Compound & Theory & Remark & Energy of the Re_Ir–v_Ir pair above the most favourable Re configuration there [eV] \\
\hline
Re diffusion in bulk fcc Ir & r2SCAN meta-GGA & this method missed its lab check; not relaxed in its magnetic state & 1.61 \\